First-principles data

At the PBEsol level, tetragonal LaAg2Pb2 (I4/mmm) shows a formation energy of -0.23 eV per atom.
According to SCAN, rock-salt SnTe (Fm-3m) (remark: doubtful: it includes the strain energy of another functional's geometry) has an energy relative to the I4/mmm structure of -53.25 meV/atom.
According to r2SCAN, pyrochlore Y2V2O7 has a density of states within about 0.4 eV of the Fermi level of 0.466 states/eV per atom, a spin polarisation near the Fermi level of 100 % and a largest spin moment on one atom of 1.059 μB.
At the r²SCAN+rVV10 level, orthorhombic W3MoSe6Te2 (Pmm2) (remark: doubtful: it includes the strain energy of another functional's geometry) shows a formation energy of -0.50 eV per atom.
At the TASK level, InSnCrCl6 (P3) (+4.5% shear strain between [1-100] and [11-20]) shows a magnetic moment of 0.33 μB per atom.
According to SevenNet-l3i5 (machine-learned potential), tetragonal Co4Ni4N (I4/mmm) (uniaxial [001] strain of +3.6%, laterally clamped) has an energy relative to the unstrained cell of 17.00 meV/atom and a uniaxial stress, positive in tension of 14.15 GPa.
According to r2SCAN, orthorhombic LaZrNO2 (Pmma) (remark: doubtful) has a hole mass (harmonic mean over directions) of 0.661 m_e.
According to HSE06+BSE, C7H7ClO4 (P-1) has a binding energy of the lowest direct exciton of 1.534 eV and an energy of the lowest bright exciton of 2.392 eV.
At the r²SCAN+D3(BJ) level, tetragonal Cs2SnCl3Br (I4mm) shows a volume of 38.3 Å³ per atom.
At the vdW-DF2 level, monoclinic Mg2CdSn3O6 (Cm) (shear strain of +4.5% between the [100] and [010] directions) (remark: doubtful) shows a hole mass (harmonic mean over directions) of 0.924 m_e.
At the HSE06+D3 level, monoclinic H3PO4 (Cm) (at a pressure of 4 GPa) (remark: doubtful) shows a hole mass (harmonic mean over directions) of 2.607 m_e.
At the MACE-MPA-0 (machine-learned potential) level, tetragonal PtNi2Ga (I-4m2) (at a pressure of 10 GPa) shows a volume of 12.2 Å³ per atom.
At the HSE06+D3 level, hexagonal Kr (P63/mmc) (at a pressure of 0.5 GPa) shows a change in volume of -15.53 %.
According to r²SCAN+rVV10, tetragonal MgHfPtZn (P42/mmc) has a calculated band gap of 0.00 eV.
At the r²SCAN+SOC level, tetragonal Co4RuAl3 (P4mm) shows a magnetic moment of 0.74 μB per atom.
According to HSE06, monoclinic Pt2Ge2TeSe (P21) (ε_[010] = +2%, uniaxial) has a lattice constant a of 6.126 Å, a lattice constant b of 6.278 Å, a lattice constant c of 6.130 Å, a density of 10.46 g/cm³, a mean distance to the nearest neighbour of 2.519 Å and a shortest distance from Te to its first shell of neighbours of 2.621 Å.